Relaxed structures from a DFT study of an extra C atom in amorphous TiN

They can include metastable forms, forms that only their symmetry keeps from distorting, and reference structures, such as a clean host or a free molecule. Many lattices were held, and may come from another functional. Learned potentials proposed many of the starting structures, and made any amorphous part.

A cell of the glass with one added C atom (1 C, 60 N and 60 Ti atoms), relaxed in r2SCAN:
121
Lattice="10.8722 -0.0837 -0.251 -0.084 10.8625 -0.0064 -0.2548 -0.0073 11.0238" pbc="T T T"
N 7.007 6.147 -0.132
N 0.904 8.447 0.083
Ti 5.58 4.786 0.275
Ti 7.399 10.541 0.391
N 0.036 0.642 0.474
N 5.743 0.521 0.605
Ti 10.242 2.537 0.641
Ti 10.386 9.432 0.627
Ti 4.276 1.869 0.709
N 3.631 3.84 0.66
N 9.416 4.456 0.666
N 8.425 1.608 0.922
N 1.556 5.836 0.877
Ti 2.708 9.174 1.006
Ti 5.393 7.688 1.138
N 9.405 7.666 1.224
N 6.004 3.041 1.307
N 2.749 0.428 1.364
Ti 1.88 3.98 1.417
Ti 8.143 6.158 1.595
Ti 7.866 3.416 1.859
N 4.903 5.892 1.923
Ti 0.319 6.915 1.917
Ti 0.97 0.633 2.314
N 6.937 7.676 2.428
N 1.79 8.02 2.422
C 4.299 9.076 2.384
Ti 3.023 6.389 2.485
N 10.183 10.12 2.501
Ti 6.148 1.217 2.582
N 0.557 2.637 2.64
Ti 4.574 3.931 2.596
N 7.401 10.403 2.632
Ti 8.995 0.838 2.735
Ti 8.606 8.759 2.783
Ti 3.723 0.101 3.1
N 4.166 2.055 3.111
N 2.717 4.496 3.248
Ti 10.125 3.93 3.308
N 8.082 5.093 3.262
N 7.629 2.22 3.507
Ti 5.964 9.175 3.49
N -0.059 5.859 3.625
Ti 6.188 6.18 3.609
Ti 2.311 2.623 3.871
N 1.829 10.687 3.968
Ti 2.541 8.663 4.12
N 5.53 4.357 4.333
N 5.574 0.269 4.416
N 3.216 6.814 4.502
N 8.914 8.191 4.577
Ti -0.019 9.957 4.608
Ti 7.457 3.854 4.723
Ti 9.18 6.242 4.725
N 9.427 0.464 4.865
Ti 7.436 0.847 5.041
Ti 1.192 6.29 5.047
N 6.065 7.745 4.987
N 0.878 8.239 4.971
N 9.638 3.492 5.13
Ti 3.674 4.899 5.098
Ti 4.956 2.408 5.218
N 1.487 2.043 5.539
Ti 10.515 1.925 5.772
Ti 2.354 0.188 5.918
Ti 4.389 7.605 5.897
N 3.503 9.347 5.994
N 8.016 5.373 6.141
N 6.953 2.417 6.165
N 2.042 4.868 6.259
N 10.611 6.289 6.267
Ti 7.467 8.302 6.319
Ti 5.071 10.566 6.427
N 3.986 1.301 6.644
N 0.478 10.436 6.585
N 7.2 10.357 6.713
N 4.408 4.024 6.765
Ti 0.253 8.322 6.815
Ti 9.308 10.403 6.766
Ti 2.582 2.924 6.895
Ti 8.511 3.671 7.153
N 9.342 8.428 7.309
Ti 0.581 4.92 7.543
N 9.471 1.511 7.609
Ti 9.024 6.39 7.588
Ti 7.49 1.35 7.817
N 4.129 7.259 7.77
Ti 3.351 5.493 7.867
N 6.94 7.66 8.173
Ti 3.239 8.957 8.185
Ti 5.338 3.625 8.398
Ti 1.114 10.619 8.444
N 9.773 4.415 8.458
N 1.282 8.408 8.502
N 4.907 10.231 8.469
Ti 3.704 1.012 8.622
N 1.859 1.872 8.654
Ti 6.848 9.642 8.712
N 7.261 3.282 8.824
Ti 0.014 2.644 8.868
N 1.675 5.464 9.123
Ti 10.324 8.344 9.19
N 4.659 5.143 9.389
Ti 5.376 7.105 9.374
Ti 9.535 0.389 9.592
N 7.386 0.567 9.591
N 9.37 6.612 9.587
N 4.667 2.347 9.734
Ti 2.651 3.558 9.809
N 2.644 10.448 9.784
Ti 8.146 4.778 9.972
N 8.828 9.475 10.098
Ti 1.894 7.169 10.225
Ti 0.008 5.054 10.338
Ti 4.559 9.948 10.42
Ti 6.638 2.158 10.533
Ti 7.976 7.702 10.467
N 3.626 7.991 10.551
N 6.179 8.792 10.626
Ti 1.536 1.09 10.688
N 0.77 3.186 10.729

A cell of the glass after its guest was taken out (60 N and 60 Ti atoms), relaxed in r2SCAN:
120
Lattice="10.8722 -0.0837 -0.251 -0.084 10.8625 -0.0064 -0.2548 -0.0073 11.0238" pbc="T T T"
N 7.019 6.117 -0.136
N 0.912 8.469 0.132
Ti 5.58 4.713 0.232
N 3.75 8.106 0.199
Ti 7.36 10.473 0.36
N 0.042 0.658 0.482
N 5.689 0.442 0.567
Ti 10.259 2.533 0.635
Ti 10.366 9.478 0.642
Ti 4.249 1.838 0.719
N 3.633 3.829 0.661
N 9.409 4.441 0.68
N 8.424 1.569 0.862
N 1.563 5.878 0.886
Ti 5.603 7.51 0.918
Ti 2.473 9.219 1.181
N 6.011 3.005 1.275
N 9.446 7.653 1.271
N 2.775 0.412 1.406
Ti 1.884 4.018 1.421
Ti 8.19 6.122 1.6
Ti 7.866 3.374 1.837
N 4.96 5.844 1.887
Ti 0.389 6.966 1.955
Ti 0.959 0.644 2.335
N 6.932 7.658 2.388
Ti 6.127 1.188 2.53
Ti 3.142 6.41 2.536
N 1.922 7.991 2.54
N 10.158 10.126 2.52
N 0.596 2.667 2.623
Ti 4.577 3.936 2.588
N 7.364 10.387 2.609
Ti 8.961 0.817 2.706
Ti 8.574 8.747 2.783
N 4.171 2.094 3.072
N 8.091 5.052 3.247
Ti 3.669 0.256 3.271
Ti 10.12 3.947 3.272
N 2.739 4.553 3.256
Ti 5.907 9.179 3.415
N 7.611 2.194 3.478
N -0.034 5.858 3.631
Ti 6.195 6.17 3.578
Ti 2.291 2.693 3.896
N 1.772 10.65 3.982
N 5.55 4.348 4.329
Ti 2.569 8.682 4.298
N 5.519 0.264 4.379
N 3.304 6.844 4.559
N 8.94 8.175 4.566
Ti -0.047 9.951 4.623
Ti 7.459 3.821 4.712
Ti 9.187 6.202 4.728
N 9.406 0.471 4.863
N 6.074 7.755 4.881
Ti 7.407 0.827 5.004
N 0.878 8.234 5.017
N 9.646 3.49 5.086
Ti 3.716 4.917 5.116
Ti 1.205 6.289 5.059
Ti 4.926 2.383 5.173
N 1.466 2.081 5.547
Ti 10.495 1.936 5.763
Ti 2.34 0.245 5.907
Ti 4.498 7.598 5.977
N 3.507 9.351 6.032
N 6.957 2.403 6.15
N 8.021 5.326 6.115
Ti 7.507 8.383 6.135
N 2.049 4.897 6.277
N 10.592 6.301 6.272
Ti 5.07 10.587 6.411
N 0.457 10.459 6.587
N 3.997 1.334 6.662
N 7.198 10.368 6.674
N 4.406 4.027 6.76
Ti 0.232 8.324 6.844
Ti 9.307 10.431 6.783
Ti 2.569 2.957 6.91
Ti 8.505 3.678 7.177
N 9.323 8.463 7.325
N 9.463 1.535 7.618
Ti 0.58 4.968 7.567
Ti 8.933 6.437 7.585
Ti 7.472 1.335 7.796
Ti 3.351 5.5 7.891
N 4.064 7.299 7.903
N 6.922 7.591 7.879
Ti 3.185 9.037 8.06
Ti 5.358 3.591 8.359
Ti 1.081 10.665 8.443
N 9.779 4.434 8.465
N 1.289 8.45 8.508
N 4.88 10.215 8.457
Ti 3.713 1.016 8.627
Ti 6.804 9.6 8.648
N 1.864 1.885 8.664
N 7.279 3.245 8.838
Ti 0.013 2.665 8.877
Ti 5.63 6.962 9.142
N 1.687 5.513 9.155
Ti 10.33 8.344 9.213
N 4.677 5.086 9.355
N 7.342 0.512 9.546
Ti 9.494 0.406 9.61
N 9.356 6.626 9.601
N 4.673 2.342 9.731
N 2.633 10.439 9.745
Ti 2.662 3.57 9.806
Ti 8.153 4.786 9.963
N 8.825 9.476 10.129
Ti 0.031 5.092 10.336
Ti 1.947 7.241 10.274
N 6.133 8.662 10.415
Ti 4.472 9.863 10.44
Ti 6.631 2.111 10.504
Ti 8.041 7.708 10.567
Ti 1.541 1.097 10.689
N 0.781 3.211 10.736
